Simulation summary

Task: estimate the r2SCAN+rVV10 result for an inhibitor layer of trimethoxy(propyl)silane (bound by Si(nPr)(OMe)3 → SiC6H15O3* + ½ H2) on distorted cubic TaN(100), bare (grafting density 0.6 molecules/nm², 1.54 nm² simulation cell) (remark: its electronic state is in doubt).
Answer: mean Si–N bond distance between adsorbate and surface 1.77 Å, mean C–Ta bond distance between adsorbate and surface 2.36 Å, mean O–Ta bond distance between adsorbate and surface 2.17 Å, mean Bader (QTAIM) charge of a molecule's largest adsorbed fragment -0.47 e and Δμ per cell vs. the uninhibited surface (positive for positive end outward) 0.49 e Å